Calculated properties

With PBEsol, we obtain for MnZnGa2 (space group #123) an electronic DOS in a window of about ±0.4 eV centered on the Fermi energy of 0.344 states/eV per atom and a largest on-site spin moment of 2.939 Bohr magnetons.